First-principles data

RS-DDH run on orthorhombic BaSr2CaS4 (Cmmm) finished: computed band gap = 3.77 eV